| compound | space group | case | theory | density of states within about 0.4 eV of the Fermi level [states/eV per atom] |
|---|---|---|---|---|
| NbMoSe2Te2 | P-6m2 | - | rev-vdW-DF2 | 0.622 |
| Sc7Hf2 | P-31m | neutral hydrogen interstitial, 27 atoms/cell | HSE03 | 1.203 |
| TiPtSi | P63mc | - | GGA-PBEsol | 0.415 |
| TiTaNbCo9 | Amm2 | neutral Co vacancy (next to 8 Co, 1 Nb, 1 Ta and 2 Ti), 24-atom cell | r²SCAN | 1.043 |